Simulation summary

With DFT (PBE), we obtain for PdCoGeSi (P4mm) an elastic constant C33 of 220.2 GPa, an elastic constant C44 of 84.60 GPa and a Poisson's ratio (Hill) of 0.374.

In the lab, AlScO3 (Pnma) shows a longitudinal speed of sound of 9.25 km/s (polycrystal, bulk density 4.15 g/cm3). In the lab, AlScO3 (perovskite, Pnma) shows a transverse speed of sound of 5.72 km/s (isotropic aggregate). With DFT (PBE), we obtain for AlScO3 (R3c) an elastic constant C33 of 245.9 GPa, an elastic constant C44 of 96.08 GPa, a highest Γ-point phonon frequency of the simulation cell of 679.6 cm⁻¹, a Poisson's ratio (Hill) of 0.267, a polycrystalline P-wave velocity of 8.836 km/s and a transverse elastic wave velocity in the polycrystal of 4.982 km/s.

Calculations on AlGaAsSb (R3m) with DFT (PBE) yield an elastic constant C33 of 112.6 GPa and an elastic constant C44 of 29.57 GPa.

With DFT (PBEsol), we obtain for Ca4As2Se (P-6m2) an elastic constant C33 of 59.22 GPa, an elastic constant C44 of 9.49 GPa and a highest Γ-point phonon frequency of the simulation cell of 257.2 cm⁻¹.

With DFT (PBE), we obtain for LaLuRh6B4 (P6/mmm) an elastic constant C33 of 311.3 GPa, an elastic constant C44 of 93.03 GPa, a highest Γ-point phonon frequency of the simulation cell of 641.6 cm⁻¹, an excess enthalpy over a mechanical mixture of P6/mmm LaRh3B2 and P6/mmm LuRh3B2 of 7.915 meV atom⁻¹, a Poisson's ratio (Hill) of 0.281 and a polycrystalline P-wave velocity of 5.883 km/s.

Calculations on TiHf2S3Se3 (P3m1) with PBE+D3(BJ) yield an elastic constant C33 of 47.19 GPa, an elastic constant C44 of 14.71 GPa and a Poisson's ratio (Hill) of 0.208.

With DFT (PBE), we obtain for Sc4InN5 (I4/mmm) an elastic constant C33 of 327.4 GPa and an elastic constant C44 of 143.2 GPa.

Calculations on Al2AsSb (P3m1) with DFT (PBEsol) yield an elastic constant C33 of 126.4 GPa and an elastic constant C44 of 25.69 GPa.

With GFN1-xTB (tight binding), we obtain for Si5C3Ge2 (R3m) (remark: doubtful: it relaxed to a cell whose proportions differ from the given one's by over 8%) an elastic constant C33 of 295.6 GPa, an elastic constant C44 of 58.39 GPa, a Poisson's ratio (Hill) of 0.267 and a hardness (Vickers, empirical estimate) of 10.36 GPa.

With DFT (PBE), we obtain for ZrMoTe8 (P422) an elastic constant C33 of 71.16 GPa, an elastic constant C44 of 12.78 GPa, a Poisson's ratio (Hill) of 0.235, a polycrystalline P-wave velocity of 3.032 km/s, a transverse elastic wave velocity in the polycrystal of 1.784 km/s and an elastic-constant Debye temperature TD of 188.8 K.

With DFT (PBE), we obtain for Pb3NiP4 (I-42m) an elastic constant C33 of 71.56 GPa and an elastic constant C44 of 26.64 GPa.

With DFT (PBE), we obtain for Mo2WNb2 (I4/mmm) an elastic constant C33 of 389.3 GPa, an elastic constant C44 of 79.27 GPa, a Poisson's ratio (Hill) of 0.320, a polycrystalline P-wave velocity of 5.647 km/s, a transverse elastic wave velocity in the polycrystal of 2.907 km/s and an elastic-constant Debye temperature TD of 379.4 K.